According to r²SCAN, NaCl-type BaO(001) (5.5 Å thick) has a mean NN distance of 2.476 Å, a slab thickness d between the centres of the outermost atoms of 2.712 Å and a shortest interatomic distance d_min of 2.476 Å.

At the LDA level, RbC8 in P6/mmm shows an enthalpy of formation of -0.06 eV/atom. Experiment gives RbC8 (Fddd) a formation enthalpy of -48.5 kJ/mol (from graphite and excess metal).

At the PBEsol level, the (001) surface of AuBe in P213 (7.0 Å film) shows an electronic density of states near the Fermi level (within about 0.2 eV) of 0.308 states/eV per atom.

According to PBE, monoclinic Al2Ni3Sb2(010) in Cm, no. 8 (7.9 Å thick) has an E_vac − EF of 4.56 eV.